DFT results

Within r2SCAN on HSE06 geometries, the magnesium–zinc complex (MgAl–ZnAl) in AlN (charge -1, spin 1/2, about Cs symmetry, nucleus: N with 3 Al at 1.85 to 1.86 Å and 1 Mg at 2.07 Å, 3.15 Å from the atom with the most spin) (remark: in a test radical the isotropic part was over 25% off the all-electron value) is found to have a ¹⁴N isotropic hyperfine coupling constant of 5.19 MHz and a dipolar hyperfine coupling T of ¹⁴N (A∥ = A_iso + 2T) of 3.58 MHz.